DFT results

Calculations on Dy3GaO6 (Cmc21) with r2SCAN (remark: signs depend on the cell's orientation) yield an electronic contribution to the electro-optic coefficient r33 of 0.45 pm/V, an electronic contribution to the electro-optic coefficient r23 of -0.22 pm/V, an electronic contribution to the electro-optic coefficient r51 of -0.28 pm/V, an electronic contribution to the electro-optic coefficient r13 of -0.29 pm/V and an electronic contribution to the electro-optic coefficient r42 of -0.22 pm/V.

Calculations on gillespite II (BaFeSi4O10) with r2SCAN+U and HSE06 yield a maximum e_33 over all directions of 0.06 C/m2, a maximum d_33 over all directions of 1.2 pC/N, a maximum shear piezoelectric coefficient d of 6.2 pC/N, a hydrostatic charge coefficient d_h (absolute value) of 0.0 pC/N, a maximum piezoelectric coupling k² for the thickness mode of 0.1 % and a max. thickness-shear k² of 0.6 %.

Calculations on holes in ZrPtGe (Pnma) with r2SCAN + SOC (remark: The undoped crystal's own electrons and holes change the coefficient by 10 μV/K or more up to 10²⁰ per cm³ at 300 K, up to 10²¹ at 600 K and up to 10²¹ at 900 K, and the second set's often at heavier doping and lower temperature too. Those values, of which some even have their sign reversed, hang on the overlap, and on giving electrons and holes the same relaxation time. HSE06 gives these bands no gap) yield a highest power factor normalised by the relaxation time at room temperature of 12 ×10¹⁰ W/(m K² s), a highest power factor normalised by the relaxation time at 600 K of 17 ×10¹⁰ W/(m K² s) and a highest power factor normalised by the relaxation time at 900 K of 12 ×10¹⁰ W/(m K² s).

With r2SCAN, we obtain for wurtzite GaAs (P63mc) an electron-phonon contribution to the band gap temperature coefficient at room temperature (fixed lattice) of -0.23 meV/K, a zero-point vibrational correction to the bandgap without lattice expansion of -31 meV and a fixed-lattice el-ph ΔE_g(300 K) including ZPR of -83 meV.

With r2SCAN+U, we obtain for Ca2FeNbO6 (#14) (absolute temperature 300 K) a 50% quantile of the κ_L-weighted phonon frequency distribution for a 100 nm grain size of 98 cm-1 and a 90% quantile of the κ_L-weighted phonon frequency distribution for a 100 nm grain size of 274 cm-1.

Calculations on Y3CuGeSe7 (#173) (absolute temperature 600 K) with r2SCAN yield a lattice thermal conductivity of 0.80 W/(m·K), a k_L (no isotope scattering) of 0.81 W/(m·K), a lattice thermal conductivity including grain-boundary scattering (100 nm grains) of 0.72 W/(m·K), a lattice thermal diffusivity (D_lat) of 0.46 mm²/s, a constant-volume heat capacity of 1.74 MJ/(m³ K) and a C_v-weighted anharmonic phonon linewidth as % of frequency of 5.6.

Calculations on LiGeTaO5 (#14) with r2SCAN yield a strongest infrared line wavenumber of 714 cm-1, an IR intensity of the most intense mode of 1440 km/mol, an infrared intensity sum of 9199 km/mol and a maximum polar LO phonon wavenumber of 971 cm-1.

Calculations on electrons in BaSn2S3 (P21/m) with HSE06 + SOC yield a thermopower at 900 K for a doping level of 1e+18 cm⁻³ of -617 uV/K, a thermopower at 900 K for a doping level of 1e+19 cm⁻³ of -419 uV/K, a thermopower at 900 K for a doping level of 1e+20 cm⁻³ of -223 uV/K and a thermopower at 900 K for a doping level of 1e+21 cm⁻³ of -73 uV/K.

With r2SCAN, we obtain for beta-WB (Cmcm) a mean onsite force constant of the tungsten atoms of 295 N/m and a mean onsite force constant of the boron atoms of 215 N/m.

Calculations on Zn2FeWO6 (#1) with r2SCAN+U and HSE06 yield a static dielectric constant ε_0 of 25.5.

Calculations on CaMnTi2O6 (#105) (absolute temperature 600 K) with r2SCAN+U yield a median phonon mean free path for heat conduction of 8.2 nm, a median group velocity of heat-carrying phonons of 4.1 km s⁻¹ and a median τ_ph (heat carriers) of 2.2 ps.

Calculations on electron transport in Sc2GeS4 (#62) with r2SCAN + SOC yield a thermopower at 600 K for a doping level of 1e+18 cm⁻³ of -655 uV/K, a thermopower at 600 K for a doping level of 1e+19 cm⁻³ of -457 uV/K, a thermopower at 600 K for a doping level of 1e+20 cm⁻³ of -266 uV/K and a thermopower at 600 K for a doping level of 1e+21 cm⁻³ of -104 uV/K.